Simulation summary

PBE+D3(BJ) run on ordered In₀.₇₅Ga₀.₂₅Se₀.₇₅S₀.₂₅ (P3m1, trigonal), -3% biaxial strain in the (0001) plane finished: lowest optical phonon at the zone centre (negative if imaginary) = 18.01 cm⁻¹